Q: What does DFT (PBEsol) give for a (110)-oriented surface of Co₄Fe₅ (space group No. 139) (d_slab = 5.9 Å)?
A: The work function φ is 4.97 eV.

Task: estimate the AM05 result for a (11-20)-oriented surface of LiLuSTe (space group No. 156) (d_slab = 12.2 Å) (remark: doubtful: it includes the strain energy of another functional's geometry).
Answer: surface formation energy 0.58 J/m^2

Q: What does DFT (PBEsol) give for a neutral Ti vacancy in TiCuSb (space group I4/mmm) (30-atom cell)?
A: The near-Fermi-level density of states (DOS, window half-width ≈ 0.4 eV) is 0.529 states/eV per atom.

Q: What does DFT (r2SCAN) give for Cd incorporated on the Al sublattice (site 1 of 4) in Al₄Mo₃N₄Ti₅ (space group No. 156) (Cd doping level: 8.33%)?
A: The near-Fermi-level density of states (DOS, window half-width ≈ 0.4 eV) is 0.548 states/eV per atom.

Task: estimate the PET-OMat-S (machine-learned potential) result for Al₆As₃Ga₂N₄Sb (space group No. 8).
Answer: frequency of the highest optical mode at Γ in the computed cell 739.5 1/cm

Q: What does DFT-LDA give for a (10-10)-oriented surface of IrPd₂Te₆ (space group No. 162) (d_slab = 6.2 Å)?
A: The near-Fermi-level density of states (DOS, window half-width ≈ 0.2 eV) is 0.819 states/eV per atom.

Q: What does r2SCAN+rVV10 give for Sb incorporated on the Pb sublattice in Br₆GePb₂ (space group No. 162) (1 in every 6 substituted)?
A: The cell parameter a is 7.443 Å, the lattice constant c is 6.225 Å and the ΔV/V (per-atom volumes) is -0.283 %.

Q: What does HSE03 give for Cd substituting for Au in BaCa2Au2 (space group I4/mmm) (1 in 10)?
A: The near-Fermi-level density of states (DOS, window half-width ≈ 0.4 eV) is 0.667 states/eV per atom.

Q: What does hybrid DFT (HSE06) give for a neutral vacant Ca site in Ca₂Ge₄Pd₃Rh (space group No. 115) (40 atoms per supercell)?
A: The near-Fermi-level density of states (DOS, window half-width ≈ 0.4 eV) is 0.335 states/eV per atom.

Task: estimate the rev-vdW-DF2 result for HfSe₆TaZr (space group No. 146).
Answer: near-Fermi-level density of states (DOS, window half-width ≈ 0.2 eV) 0.400 states/eV per atom

Task: estimate the hybrid DFT (HSE06) result for Ta incorporated on the Nb sublattice (next to 5 Nb and 3 W) in Nb₄W₃ (space group No. 166) (1 in every 16 substituted).
Answer: near-Fermi-level density of states (DOS, window half-width ≈ 0.4 eV) 0.727 states/eV per atom

Task: estimate the BEEF-vdW result for neutral S on the Mo site (site 2 of 2) in Mo₂NbS₈V (space group No. 8) (24-atom simulation cell, with respect to the elemental phases) (remark: doubtful: it includes the strain energy of another functional's geometry).
Answer: defect formation energy 4.88 eV

Task: estimate the r2SCAN+rVV10 result for a (100)-oriented surface of Fe₂NiW (space group No. 119) (d_slab = 5.4 Å) (remark: doubtful: it includes the strain energy of another functional's geometry).
Answer: surface formation energy 3.25 J/m^2

Q: What does HSE12s give for a neutral Ru-on-Al antisite (8-fold site) in RuFe2Al3 (space group P4/mmm) (24-atom cell)?
A: The near-Fermi-level density of states (DOS, window half-width ≈ 0.4 eV) is 0.287 states/eV per atom, the spin polarization around the Fermi energy is -19.04 %, the net spin magnetization integrated over the cell is 24.11 μ_B and the max. atomic spin moment ms is 3.019 μ_B.

Q: What does hybrid DFT (HSE06) give for AlIn₂ (space group No. 70)?
A: The computed band gap is 0.00 eV.

Q: What does DFT (PBEsol) give for LaRuAsO (space group P4/nmm)?
A: The near-Fermi-level density of states (DOS, window half-width ≈ 0.2 eV) is 0.270 states/eV per atom.

Q: What does OFR2 give for neutral La on the Au site in AuGa₂La (space group No. 166) (32-atom simulation cell, with respect to the elemental phases) (remark: doubtful: it includes the strain energy of another functional's geometry)?
A: The defect formation energy is 1.37 eV.

Q: What does DFT-LDA give for a (110)-oriented surface of B₄CO₄ (space group No. 82) (d_slab = 16.1 Å) (remark: doubtful: it includes the strain energy of another functional's geometry)?
A: The surface formation energy is 1.56 J/m^2.

Task: estimate the mTASK result for a (11-20)-oriented surface of Ba₂GeNi (space group No. 160) (d_slab = 6.4 Å).
Answer: work function φ 1.54 eV

Task: estimate the DFT (r2SCAN) result for Sc incorporated on the Y sublattice in AgMg₂Y (space group No. 63) (1 in every 8 substituted).
Answer: near-Fermi-level density of states (DOS, window half-width ≈ 0.4 eV) 0.602 states/eV per atom

Q: What does PET-MAD-S 1.6 (machine-learned potential) give for a neutral F interstitial in AgSnF6 (space group P-1) (32-atom cell, from the pure elements)?
A: The defect formation energy is 0.36 eV.

Task: estimate the hybrid DFT (HSE06) result for neutral interstitial Ge in BaGa₂Ge₂ (space group No. 63) (30-atom simulation cell, with respect to the elemental phases) (remark: doubtful: it includes the strain energy of another functional's geometry).
Answer: defect formation energy 1.99 eV

Task: estimate the MACE-MPA-0 (machine-learned potential) result for a neutral vacant Ca site (site 1 of 2) in AuBi₅Ca₈ (space group No. 82) (28-atom simulation cell, with respect to the elemental phases).
Answer: defect formation energy 2.21 eV

Task: estimate the DFT (r2SCAN) result for vanadium incorporated on the Ti sublattice in C₅Cr₂Ta₂Ti (space group No. 160) (1 in every 4 substituted) (remark: not the ground state).
Answer: near-Fermi-level density of states (DOS, window half-width ≈ 0.4 eV) 0.320 states/eV per atom, spin polarization around the Fermi energy 27.79 % and max. atomic spin moment ms 2.275 μ_B

Task: estimate the DFT (r2SCAN) result for the (010) surface of NbPtSi (space group Pnma) (5.7 Å film).
Answer: surface formation energy 2.44 J/m^2

Q: What does DFT (PBEsol) give for a (11-20)-oriented surface of CTiV (space group No. 160) (d_slab = 7.5 Å)?
A: The work function φ is 3.24 eV.

Q: What does DFT (PBEsol) give for Y3Sc3RhPbSi (space group P-6)?
A: The ΔH_mix relative to Y₃Sc₃RhSi₂ (P-62m) and Y₃Sc₃RhPb₂ (P-62m) is 4.091 meV atom⁻¹.

Q: What does DFT (PBEsol) give for a (010)-oriented surface of HfNb₂Sn (space group No. 11) (d_slab = 3.6 Å)?
A: The work function φ is 3.81 eV.

Task: estimate the PBEsol+SOC result for a (100)-oriented surface of CaGa₂GePd (space group No. 107) (d_slab = 8.2 Å).
Answer: computed band gap 0.00 eV

Q: What does HISS give for a neutral Bi interstitial in Ru2BiO6 (space group P-31m) (27-atom cell)?
A: The near-Fermi-level density of states (DOS, window half-width ≈ 0.4 eV) is 0.190 states/eV per atom.

Q: What does DFT (r2SCAN) give for a (110)-oriented surface of Co₂Rb₂RhS₄ (space group No. 69) (d_slab = 9.8 Å)?
A: The max. atomic spin moment ms is 1.800 μ_B.

Q: What does r2SCAN+SOC give for a (111)-oriented surface of Br₆IrK₂ (space group No. 225) (d_slab = 17.6 Å) (remark: doubtful: it includes the strain energy of another functional's geometry)?
A: The surface formation energy is 0.09 J/m^2.